Compound	Symmetry	Theory	Remark	Formation enthalpy [eV/atom]	lab value
FeCo3Ni	P21/m	DFT-PBEsol	-	0.01	-
Ni5Al	Pmmn	hybrid DFT (HSE06)	doubtful	-0.29	-
LiLaAu2Zn2	C2/m	DFT-PBEsol	doubtful: it relaxed to a cell whose proportions differ from the given one's by over 8%	-0.54	-
HgCoS2	P63/mmc	DFT (LDA)	doubtful: it includes the strain energy of another functional's geometry	-0.44	-
GeSb2Se2Te2	R-3m	SevenNet-l3i5 (machine-learned potential)	-	-0.02	-
Mg3La4Ag	P4/mmm	PET-MAD-S 1.6 (machine-learned potential)	-	-0.16	-
SrCa4MgO6	C2/m	hybrid DFT (HSE06)	-	-2.88	-
ordered Ta1.5Nb0.5WRu	Pmm2	MACE-MPA-0 (machine-learned potential)	-	-0.27	-
Ta2WS4Te2	P3m1	DFT (LDA)	doubtful: it includes the strain energy of another functional's geometry	-0.83	-
LaCr7O12	Im-3	DFT-PBEsol	-	-2.11	-
CaCu5As4	P-3m1	BLYP	-	-0.07	-
MgHgBe2Te4	R3m	hybrid DFT (HSE06)	-	-0.48	-
CaGa2AsPO7	R3	hybrid DFT (HSE06)	-	-2.03	-
Nb5CoZn4	P4/mmm	r2SCAN+rVV10	-	-0.09	-
Ti5Co4Pt	P4/mmm	BLYP	doubtful: it includes the strain energy of another functional's geometry	-0.49	-
Cu3Sn	I4/mmm	r2SCAN+SOC	-	0.07	Cu3Sn (phase not stated): formation enthalpy -8 kcal/mol
KBiHfTiO6	F-43m	DFT (LDA)	-	-2.84	-
Pt2Li	Fd-3m	r2SCAN+SOC	-	-0.43	-
W3Se2Te4	P-6m2	rVV10	-	-0.10	-
NaHSe (sodium hydrogen selenide)	P4mm	r2SCAN+D3(BJ)	-	-0.63	NaHSe (II, R-3m): formation enthalpy -27.8 kcal/mol
Rh2Cu3	R-3m	r2SCAN+rVV10	-	0.05	-
Fe2Co3Pt4	C2/m	SevenNet-0 (machine-learned potential)	-	-0.14	-
ordered CoS0.25Te0.75	P4mm	r2SCAN+rVV10	-	-0.10	-
LiNbRuGe	F-43m	RPA@r2SCAN	doubtful: it includes the strain energy of another functional's geometry	-0.46	-
SrPd2GaAl	I-4m2	DFT (r2SCAN)	-	-0.72	-
TaMo3S8	Imm2	rev-vdW-DF2	-	-1.07	-
Hg4SnS5	R-3m	r2SCAN+rVV10	doubtful: it includes the strain energy of another functional's geometry	-0.23	-
C22H25Br2NO2S2Ge	P-1	rVV10	-	-0.15	-
UCu2Si2	P4/nmm	DFT-PBEsol	-	-0.24	-
Co2CrS4	I-42m	TM	doubtful: it includes the strain energy of another functional's geometry	-0.45	-
HfMo2Se4Te2	P3m1	r2SCAN+rVV10	-	-0.75	-
Ba2AlTaO6 (barium aluminum tantalate)	Fm-3m	MACE-MPA-0+D3(BJ) (machine-learned potential)	-	-3.24	-